DFT results

At the r2SCAN level, a Ga atom (bonded to 4 O; 2.36 Å from the defect) at an O vacancy (charge +2; the missing O was bonded to 3 In and 1 Ga; nearest metals In at 2.2 Å, Ga at 2.4 Å, In at 2.4 Å, In at 2.6 Å and Ga at 3.4 Å) in amorphous InGaZnO4 (remark: such values missed their lab check; a learned potential made the glass) shows a ⁷¹Ga NMR quadrupolar coupling parameter C_Q of -21.6 MHz and an EFG asymmetry parameter η of 0.82. At the ωB97M-V//r2SCAN+rVV10 with a CCSD(T) cluster correction level, the etch step (*O)3Si(OH) + HF(g) + NH3(g) → (*O)3SiF + H2O(g) + NH3(g) (HF replacing OH, with NH3 as the proton's relay) on amorphous SiO2 with 4.1 OH per nm² (at a site where one Si atom starts bonded to O at 1.60, O at 1.63, O at 1.64, O at 1.64 Å, 1.45 nm² cell) (remark: not checked against measurements; one patch of a glass that a learned potential made; one site of one small amorphous model; the surface is metastable, as it has a lower form) shows a combined adsorption energy of the two reactant molecules before reaction (negative = exothermic) of -1.55 eV, an energy of the separated products relative to the separated reactants of -0.25 eV, a reaction energy to the adsorbed products, referenced to the separated reactants, excluding desorption of -0.99 eV and a desorption energy of the two gaseous products together of 0.73 eV. According to r2SCAN+rVV10 on r2SCAN geometries, one impact of a neutral 15 eV Ar atom on clean monoclinic HfO2(-111) surface (incident along the normal, aimed at a point 0.1 Å from the highest atom, which is O, on a line that passes 0.10 Å from O at the top and 1.82 Å from Hf 0.9 Å below the top, slab at 0 K, at the moment of the greatest force on the projectile) (remark: not checked against measurements; one trajectory, not a mean) has a potential energy U, with U = 0 for the slab at rest and the projectile infinitely far away of 6.47 eV.